Calculated properties

Crystal, Symmetry, Functional, Polycrystalline longitudinal elastic wave velocity vl [km s⁻¹], Aggregate shear-wave velocity VS [km s⁻¹], ΘD (elastic) [K]
RhPTe, P213, PET-OMAD-S (machine-learned potential), 5.508, 3.109, 391.6
NbFeP, "F4̄3m, cubic", PET-OMat-S+D3(BJ) (machine-learned potential), 7.131, 3.980, 547.7
Cs3RbAu4, Pm-3m, PET-MAD-S 1.6 (machine-learned potential), 1.801, 1.041, 96.63
B2 ScIr, Pm-3m, PET-OMAD-S (machine-learned potential), 4.531, 2.296, 302.8
ZrScInAl, "I4/mmm, tetragonal", DFT-HSE06, 5.407, 3.136, 378.0
YPd₄Ag, "F4̄3m, cubic", PET-OMat-S (machine-learned potential), 4.354, 2.169, 277.0
In₂Ga₂AsSb₂P, "Pm, monoclinic", DFT-PBEsol, 4.119, 2.272, 249.8
LaYCd₂, "Fm3̄m, cubic", PET-OMat-S (machine-learned potential), 3.247, 1.648, 179.5